Calculated properties

r2SCAN run on AlCaCl5 (C2/c, No. 15) finished: V/N = 25.0 A^3/atom
r2SCAN+D3(BJ) run on CdPd2Pt5 (I4/mmm, No. 139) finished: V/N = 15.3 A^3/atom
PBEsol run on Hg2Mg4STe5 (P3m1, No. 156), at 2 GPa finished: V/N = 24.3 A^3/atom
r2SCAN run on S2Se4SnZn5 (C2/m, No. 12) finished: V/N = 20.8 A^3/atom
SCAN+rVV10 run on Hf2NiPdSi4 (Pm, No. 6) finished: V/N = 15.2 A^3/atom
r2SCAN+D3(BJ) run on AuSe2Br6 (P-1), at 1 GPa finished: V/N = 29.0 A^3/atom
PBEsol run on NiPtTa (C2/m, No. 12), at 3 GPa finished: V/N = 14.3 A^3/atom
r2SCAN-L run on I6PbPd (R-3m, No. 166) finished: V/N = 43.0 A^3/atom
Stillinger-Weber (force field) run on Cd2S2Se3TeZn4 (Cm, No. 8), +1% uniaxial strain along [001] finished: V/N = 24.6 A^3/atom
PBEsol run on Hf3PbO (Cmcm), -3% biaxial strain in the (010) plane finished: V/N = 17.6 A^3/atom
r2SCAN run on Ga2Nb3W3 (R32, No. 155), +1.5% biaxial strain in the (11-20) plane finished: V/N = 16.4 A^3/atom
MACE-MPA-0 (machine-learned potential) run on Ag2CaLaPb2 (P-3m1, No. 164) finished: V/N = 27.1 A^3/atom